First-principles data

crystal  symmetry  case  theory  remark  result
ZrN  Fm-3m  Rh migration by the vacancy mechanism, on Zr's site, paired with a vacancy of Zr  DFT-r2SCAN  not checked against measurements  solute-vacancy binding energy (positive if they attract) -0.07 eV
zinc-blende Si0.5Ge0.5  -  Hg_Si center, an ordered alloy, charge 0, spin 1, about C3v symmetry, nucleus: Ge with 4 Si at 2.40 to 2.41 Å, 3.83 Å from the atom with the most spin, mean of 6 alike  DFT-HSE06  the ground state is unsure; the isotropic part lacks core polarization  principal ⁷³Ge hyperfine value (smallest in size) -1.91 MHz; principal ⁷³Ge hyperfine value (middle in size) -1.99 MHz; principal ⁷³Ge hyperfine value (largest in size) -5.23 MHz
amorphous ZrO2 on amorphous Al2O3  -  Zr atom (bonded to 6 O at 2.04 to 2.16 Å; 2.4 Å from the defect's centre; 2.8 Å into the amorphous ZrO2 from the interface) at an O vacancy (charge +2; 1.9 Å into the amorphous ZrO2 from the interface) in a stack  PBEsol ΔSCF on HSE06 geometries  atoms' shifts narrowly missed their lab check; one small model of the interface; includes a wider rearrangement of the stack; atoms move off their sites; the defect has rebonded away from its first site  core-level Zr 3d binding-energy shift (relative to the mean line inside the amorphous ZrO2 without the defect) 0.52 eV; initial-state part of the Zr 3d shift (relative to the mean line inside the amorphous ZrO2 without the defect) 0.46 eV; final-state (screening) part of the Zr 3d shift (relative to the mean line inside the amorphous ZrO2 without the defect) 0.06 eV
NH2 adsorption complex on clean Re(0001)  -  intact molecule, surface coverage 0.95 nm^-2  r2SCAN+rVV10  -  shortest bond from adsorbate N to surface Re 2.14 Å; largest change in N-H bond length on adsorption -0.011 Å
a-InGaZnO (In:Ga:Zn = 3:1:2)  -  In atom (with a share of the trapped electrons; neighbours O at 2.12, 2.13, 2.14 and 2.29 Å; nearest metal Ga at 2.64 Å; 1.69 Å from the defect) at an O vacancy (charge 0; the missing O was bonded to 2 In, 1 Ga and 1 Zn; nearest metals In at 1.7 Å, Ga at 1.8 Å, In at 2.7 Å, Zn at 2.7 Å and Ga at 3.6 Å)  r2SCAN ΔSCF  not checked against measurements; a learned potential made the glass  core-level In 3d binding-energy shift (relative to its element's mean in the defect-free film) -0.61 eV
non-crystalline In-Ga oxide of metal composition In:Ga = 1:2  -  O atom (of a hydroxyl; neighbours Ga at 2.06 Å (which has 6 O), Ga at 2.08 Å (4 O), In at 2.23 Å (6 O); H at 1.034 Å; 1.03 Å from the defect) at interstitial H (charge -1; as a hydroxyl; nearest metals In at 2.5 Å, In at 2.5 Å, Ga at 2.5 Å, Ga at 2.6 Å and In at 2.6 Å)  LAK ΔSCF on r2SCAN geometries  a learned potential made the glass; metals trap two of the electrons, and in HSE06 such forms are almost never as stable as charge +1; without the cell's charged background, about 0.2 eV higher per unit of positive charge  core-level O 1s binding-energy shift (relative to its element's mean in the defect-free film) 0.35 eV
MoO2Cl adsorbed on Si-terminated Mo3Si(110) precovered with 17.7 Si per nm²  -  1.35 nm² cell  r2SCAN+rVV10//rev-vdW-DF2  the same calculation in rev-vdW-DF2 missed its lab check on clean surfaces; the search may have missed a lower arrangement of the layer  adsorption energy (negative if bound) -4.09 eV
cubic TiC (titanium monocarbide)  Fm-3m  interstitial Be diffusion  DFT-r2SCAN  -  Bader charge of Be (in the lowest state) 1.57 e; magnetic moment of Be (in the lowest state) 0 μB; relaxation volume (in the lowest state) 8.1 Å³; shortest Be-C distance (in the lowest state) 1.81 Å; shortest Be-Ti distance (in the lowest state) 2.09 Å
wurtzite aluminum nitride  P6_3mc  As_N center, overall spin moment 1 μB when the defect charge is +3, 2 μB when it is +2  HISS + one-dimensional multiphonon theory with HSE06 coupling  the spin is unsure; a lower electronic state was found; one vibration describes it poorly; the repulsion is overstated; such values missed their lab check badly, and real capture can be far faster  direct multiphonon capture cross-section at 300 K (hole capture at charge +2) 3e-23 cm²
(CH3)2NNH2(a) → N(CH3)2(a) + NH2(a) on Rh(111) precovered with 3.0 × 10¹⁴ PF3/cm²  -  A = 1.01 nm²  RPBE//rev-vdW-DF2  the layer rearranges into a higher form than its reference, and a lower one may exist  activation barrier from the adsorbed reactant 0.81 eV; energy of the transition state less that on the clean surface, both relative to the gas 0.43 eV
4H-silicon carbide  P6_3mc  S_C–H_i pair, lowest-energy structure taken separately for each charge  DD-r2SCAN  not checked against measurements  lowest principal value of the elastic dipole (positive if it expands the crystal) (charge +1, Fermi level at the valence band top) 16.0 eV; middle principal value of the elastic dipole (positive if it expands the crystal) (charge +1, Fermi level at the valence band top) 18.5 eV; highest principal value of the elastic dipole (positive if it expands the crystal) (charge +1, Fermi level at the valence band top) 19.2 eV
clean, distorted cubic TaN(100) surface  -  N atom (bonded to C and W, and to Ta of the surface) of intact adsorbed W(NtBu)2(NMe2)2, θ = 0.65 nm⁻²  r2SCAN on r2SCAN+rVV10 geometries  the thin slab distorts; the surface is metastable, as it has a lower form; at best metastable, as a reacted form is lower; a bond of the surface opens  Bader charge of N (ground state) -1.28 e; Bader charge of N (with the core hole, counting its charge) -1.21 e; adsorbate's gain of Bader electrons with the core hole (which overstates the charge transfer) 0.84
oxidative addition reaction IrCl3 + SiH2Cl2 → Ir(SiH2Cl)Cl4 in the gas phase  -  -  r2SCAN-D4//ωB97X-D3(BJ)  the same calculation in ωB97M-V missed its lab check on transition metals' reaction enthalpies; a species has a lower, rearranged form; strong spin-orbit coupling is left out; an atom bridges the metal and another atom in the product  reaction enthalpy at 298 K -46.3 kJ/mol
hexagonal gallium(III) nitride  -  S_N–v_Ga pair, charge -1, spin 1/2, about C1 symmetry, nucleus: Ga with 4 N at 1.93 to 1.95 Å, 1.93 Å from the atom with the most spin  PBEsol on HSE06 geometries  the isotropic part lacks core polarization  isotropic ⁶⁹Ga hyperfine coupling a -79.8 MHz; axial ⁶⁹Ga hyperfine coupling b (A∥ = a + 2b) 1.18 MHz
an extra He atom in amorphous Ti35Al15N50  -  in one cell, at the most stable site, with nearby atoms N 2.40, N 2.44, N 2.47, Al 2.51, N 2.64, Al 2.73, N 2.73, Al 2.86, Ti 2.92, Ti 2.94, Ti 2.97, Ti 2.98, Ti 3.17, Ti 3.47, Ti 3.69 Å away  DFT-r2SCAN  a learned potential made the glass  vibrational frequency of He in the fixed host (lowest of three modes) 165 cm⁻¹; vibrational frequency of He in the fixed host (middle of three modes) 352 cm⁻¹; vibrational frequency of He in the fixed host (highest of three modes) 507 cm⁻¹
bare rutile TiO2(110)  -  surface O atom (bonded to 3 Ti, and to Ti of the adsorbate; 1.2 Å below the adsorbate-free surface's top heavy atom) beside the adsorbed product of the step TiCl4 → TiCl3* + Cl*, coverage 0.87 per nm²  r2SCAN on r2SCAN+rVV10 geometries  the product may have lower forms  Bader charge of O (ground state) -1.23 e; Bader charge of O (with the core hole, counting its charge) -0.81 e
clean Si(100)-p(2×2) with buckled dimers  -  N atom (bonded to 2 C and Ta, and to Si of the surface; one of 2 alike) of intact adsorbed Ta(NtBu)(NEt2)3, θ = 0.42 nm⁻²  r2SCAN ΔSCF on r2SCAN+rVV10 geometries  not checked against measurements; at best metastable, as a reacted form is lower  core-level N 1s binding-energy shift (relative to N bonded to 2 C and Ta in gaseous Ta(NtBu)(NEt2)3) 1.27 eV; initial-state part of the N 1s shift (relative to N bonded to 2 C and Ta in gaseous Ta(NtBu)(NEt2)3) 2.82 eV; final-state (screening) part of the N 1s shift (relative to N bonded to 2 C and Ta in gaseous Ta(NtBu)(NEt2)3) -1.55 eV
Ir(111) (clean surface)  -  F atom (in F5W; bonded to W; F-W 1.89 Å) of the adsorbed product of the step WF6 → WF5* + F*, θ = 0.98 nm⁻²  r2SCAN on r2SCAN+rVV10 geometries  the product may have lower forms  Bader charge of F (ground state) -0.58 e
RuSi  Pm-3m  Cd migration by the interstitial mechanism  RPBE on r2SCAN geometries  not checked against measurements; sensitive to the numerical settings  migration barrier (in all three dimensions) 2.74 eV; solution energy at the highest saddle (against bulk Cd) 10.34 eV
[Au(C10H13N2O8)(OH)]- in aqueous media  -  distorted square pyramidal, singlet, ligand bound by 2 amine N and 2 carboxyl O, protonated at carboxyl O; ligand, in any protonation state: ethylenediaminetetraacetate  B3LYP-D4/C-PCM with no outer waters  -  O-H bond length of the most positive H 0.972 Å; zero-point energy 690.5 kJ/mol; coordination number of Au 5
solid-state Os3(CO)10ClH  -  molecular crystal, space group P-1, Z = 2 in the primitive cell  PBE0-D4//rev-vdW-DF2  the same calculation in rev-vdW-DF2 missed its lab check on differences between like compounds; melting and decomposition are ignored; this method overstates metal-organics' vapor pressures, on average over tenfold  log10 of the vapor pressure in Pa (0 °C) -2.6; log10 of the vapor pressure in Pa (25 °C) -0.8; log10 of the vapor pressure in Pa (50 °C) 0.6; log10 of the vapor pressure in Pa (100 °C) 3.0; sublimation temperature at a vapor pressure of 1 Torr 354 K
vitreous HfSiO4  -  reaction Hf-O + CH3OH → Hf-OCH3 + H-O of one molecule with one Hf-O bond, for one 2.11 Å bond chosen as representative, with 6 O around the Hf under attack and 1 Si plus 2 Hf around the leaving O, at 92° and 135° to the bond  r2SCAN on r2SCAN+rVV10 geometries  barely checked against measurements; a learned potential made the glass; other bonds change too; probably about 0.2 eV too low, to judge by coupled cluster on molecules; the search is unsure in glasses with a metal; the attacked bond doesn't fully break  transition-state energy (relative to the free gas and the empty glass) 1.88 eV; activation barrier (from the molecule's lowest state beside the bond) 1.12 eV
O vacancy near the interface between amorphous Al2O3 and bixbyite In2O3(001), Al2O3 on top  -  a-Al2O3 side, 3.0 Å from interface 1, site with 3 Al nearest neighbors  DFT-r2SCAN  one site in one model; shallow levels aren't counted; a lower structure may be missing  stable charge across the gap of bixbyite In2O3 2 e
one B atom on an unsupported monolayer of h-BN perforated by a six-atom, one-ring pore with 6 singly H-capped rim atoms  -  -  r2SCAN+rVV10  bonds of the sheet break open; a trap on the path costs more to leave; changing places with one of the sheet's atoms may be far easier  zero-point correction to the barrier to pass through the sheet from where it lands 0.01 eV